Calculated properties

formula; space group; method; result
Co3TlN; Pm-3m, No. 221; PBE; "density 11.19 g/cm³; mean nearest-neighbour (NN) spacing 2.104 Å; lattice parameter a 3.886 Å; Co-site bond length averaged over the 2 nearest neighbours 1.943 Å"
BaAl2HfO6; R32, No. 155; PBE; "density 6.912 g/cm³; mean nearest-neighbour (NN) spacing 2.016 Å; lattice parameter a 5.401 Å; c-axis length 13.29 Å; Hf-site bond length averaged over the 3 nearest neighbours 2.068 Å"